DFT results

a-InGaZnO4 obtained at a quenching rate of 3 K ps⁻¹, O atom (bonded to 2 In, 1 Ga and 1 Zn at 1.91 to 2.29 Å), quenched, defect-free, sample ID 5; LAK on r²SCAN geometries (remark: such values missed their lab check; a learned potential made the glass); electric quadrupole coupling constant C_Q of the O-17 nucleus: -3.41 MHz